Computed values

r2SCAN predicts that HfTiMn₃Si (R3m, #160) has a ΔH_f of -0.4 eV/atom.
r2SCAN predicts that BaZr₂O₅ (Cmmm, #65) has a density of 5.76 g/cc, an E_hull (compound itself excluded from the hull) of 100 meV/atom and an E_coh of 7.00 eV/atom.
r2SCAN gives CaNi₅H₇ (P6₃mc, #186) (remark: the magnetic order is undecided) a net spin moment of 0.0 μ_B/atom.
r²SCAN+rVV10 predicts that Mg₃Sb₂As₄ (C2/m, #12) has a net spin moment of 0.0 μ_B/atom.
r²SCAN+U gives Li₃Fe₂O₅ (Cc, #9) a bulk modulus of 117 GPa.
r2SCAN gives the (011̄2) MgScAlHfO₆ surface (R3, #146) (remark: may be polar) a γ_surf of 1.7 J m-2.
r2SCAN predicts that Ta₄Ru₅ (P1̄, #2) (spin-paired calculation) has a theoretical VBM–CBM gap of 0.0 eV.
r2SCAN gives AcZr₅Ga₃ (Immm, #71) a density of 7.23 g/cc, an E_hull (compound itself excluded from the hull) of 133 meV/atom and an E_coh of 4.89 eV/atom.
r2SCAN gives CeTiGe₂ (I4₁/amd, #141) a density of 6.59 g/cc, an E_hull (compound itself excluded from the hull) of 87 meV/atom, an E_coh of 4.81 eV/atom and a density of states at the Fermi energy of 0.73 per eV per atom.
r2SCAN predicts that Fe₃Al₂Si (P3̄m1, #164) has a theoretical VBM–CBM gap of 0.0 eV.
r2SCAN gives the (111) Hf₂MnIr surface (Fm3̄m, #225) (spin-paired calculation) a γ_surf of 2.9 J m-2.
r²SCAN+rVV10 predicts that In2Ge2Te5 (P-31m) has a ΔH_f of -0.2 eV/atom.
r²SCAN+rVV10 gives Co₃In₂P₄ (P2₁/c, #14) a volume of 15 Å3/atom.
r2SCAN predicts that Co2Pd6B (Fm-3m) has a maximum local moment m_max of 2.48 Bohr magnetons, a magnetisation μ_0M of 0.00 T, a magnitude of the spin polarisation of the Fermi-level density of states of 0.00 % and an E(lowest non-FM order) − E(FM) of -78 meV per magnetic atom.
r2SCAN predicts that EuTiCr₃As₅ (P4/nmm, #129) (remark: the magnetic order is undecided) has a maximum local moment m_max of 6.81 Bohr magnetons, a magnetisation μ_0M of 0.00 T and a magnitude of the spin polarisation of the Fermi-level density of states of 0.00 %.
r2SCAN gives Mg₂Ga₂O₃ (Pm, #6) a density of 4.89 g/cc, an E_hull (compound itself excluded from the hull) of 68 meV/atom, an E_coh of 4.66 eV/atom and a density of states at the Fermi energy of 0.07 per eV per atom.